Calculated properties

CaPt5Sn2 in Immm, no. 71; r²SCAN; ρ × λ (worst axis): 41.7 ×10⁻¹⁶ Ω m²
FeNi2Rh9 in P4/mmm; r²SCAN; ρ × λ (worst axis): 8.08 ×10⁻¹⁶ Ω m²; spin polarization of the current: 19 %
BaPt2P2 in P4/nmm, no. 129; r²SCAN; ρ × λ (worst axis): 56.2 ×10⁻¹⁶ Ω m²
LaNiRhSnP in P4/nmm, no. 129; r²SCAN; ρ × λ (worst axis): 17.6 ×10⁻¹⁶ Ω m²
CuS2F in C2221; r2SCAN+rVV10; ρ × λ (worst axis): 82.9 ×10⁻¹⁶ Ω m²
TiV in Pm; r²SCAN; ρ × λ (worst axis): 28.1 ×10⁻¹⁶ Ω m²
Ca3Pd2Ga4 in C2/m, no. 12; r²SCAN; ρ × λ (worst axis): 29.0 ×10⁻¹⁶ Ω m²
Sc4CoZn in C2/c, no. 15; r²SCAN; ρ × λ (worst axis): 40.9 ×10⁻¹⁶ Ω m²
ScPd9In2 in P4/mmm, no. 123; r²SCAN; ρ × λ (worst axis): 16.9 ×10⁻¹⁶ Ω m²
RhPdZn4 in C2/m, no. 12; r²SCAN; ρ × λ (worst axis): 18.2 ×10⁻¹⁶ Ω m²
Y5Sn2Bi2 in Cmce, no. 64; r2SCAN+rVV10; ρ × λ (worst axis): 81.9 ×10⁻¹⁶ Ω m²; spin polarization of the current: 24 %
HfTi2MnCo8 in R3m, no. 160; r²SCAN; ρ × λ (worst axis): 17.4 ×10⁻¹⁶ Ω m²; spin polarization of the current: 16 %
YbBe2Si2 in P4/nmm, no. 129; r²SCAN; ρ × λ (worst axis): 50.7 ×10⁻¹⁶ Ω m²
Ca2MgCu3 in P6_3/mmc, no. 194; r²SCAN; ρ × λ (worst axis): 13.2 ×10⁻¹⁶ Ω m²
Li4Hg in I4/m; r²SCAN; ρ × λ (worst axis): 11.6 ×10⁻¹⁶ Ω m²
Ba2SrTcO6 in P2_1/c, no. 14; r²SCAN; ρ × λ (worst axis): 587 ×10⁻¹⁶ Ω m²; spin polarization of the current: 100 %
Mn4Pt15Ga in P4/mmm, no. 123; r²SCAN; ρ × λ (worst axis): 12.4 ×10⁻¹⁶ Ω m²; spin polarization of the current: 20 %
BaC8 in P6/mmm; r²SCAN; ρ × λ (worst axis): 88.8 ×10⁻¹⁶ Ω m²
Sr2Pd4Sb3P in P-4m2, no. 115; r²SCAN; ρ × λ (worst axis): 52.1 ×10⁻¹⁶ Ω m²
La6BiSe5 in C2/m, no. 12; r2SCAN+rVV10; ρ × λ (worst axis): 24.9 ×10⁻¹⁶ Ω m²
Ca3PdAu in P21/c; r²SCAN; ρ × λ (worst axis): 36.8 ×10⁻¹⁶ Ω m²
BaLaMg4Pt2 in Amm2; r²SCAN; ρ × λ (worst axis): 34.7 ×10⁻¹⁶ Ω m²
Ba2Ca4N in I4/mmm, no. 139; r²SCAN; ρ × λ (worst axis): 495 ×10⁻¹⁶ Ω m²
Ca2Pt3Al4Si in P-4m2, no. 115; r²SCAN; ρ × λ (worst axis): 35.8 ×10⁻¹⁶ Ω m²
CaPdPtAl2 in P4/nmm; r²SCAN; ρ × λ (worst axis): 21.8 ×10⁻¹⁶ Ω m²
Sr4Pd2Cu in Cm, no. 8; r²SCAN; ρ × λ (worst axis): 53.9 ×10⁻¹⁶ Ω m²
Sr3Au4Zn7 in C2/m; r²SCAN; ρ × λ (worst axis): 26.5 ×10⁻¹⁶ Ω m²
NbS in Cm, no. 8; r²SCAN; ρ × λ (worst axis): 145 ×10⁻¹⁶ Ω m²
BaCaZn2In2 in P-3m1, no. 164; r²SCAN; ρ × λ (worst axis): 28.7 ×10⁻¹⁶ Ω m²
TiW in P4/nmm; r²SCAN; ρ × λ (worst axis): 12.2 ×10⁻¹⁶ Ω m²; spin polarization of the current: 18 %
TaMoNi14 in P4/mmm, no. 123; r²SCAN; ρ × λ (worst axis): 25.6 ×10⁻¹⁶ Ω m²; spin polarization of the current: 11 %
CaLaPd4Ga2 in P-6m2, no. 187; r²SCAN; ρ × λ (worst axis): 18.7 ×10⁻¹⁶ Ω m²